Calculated properties

Task: estimate the GGA-PBEsol result for the band of the antisymmetric W-F stretch of F bonded to W (mixed with the motion of the slab's own bonds; the higher in wavenumber of 2 such; 2 modes per cell) at the reacting site after the step O-SiMe3* + WF6 → O-WF5* + SiMe3F (earlier: SiMe3(NMe2) binds at O-H and loses NMe2 as HNMe2) on low-cristobalite SiO2(101) (single-silanol coverage: 4.9 nm⁻²) (1.6 nm² supercell) (remark: the product may have lower forms).
Answer: average length of the bonds undergoing the stretching vibration 1.851 angstrom